Formula & Symmetry & Case & Functional & Li magnetic moment [μB] & Relaxation volume [Å^3] & Shortest lithium-nitrogen distance [Å] \\
\hline
tetragonal Ti2N & P4_2/mnm, #136 & lithium atom occupying a titanium lattice site (Li_{Ti}) & r2SCAN meta-GGA & 0.0 & -1.3 & 2.04 \\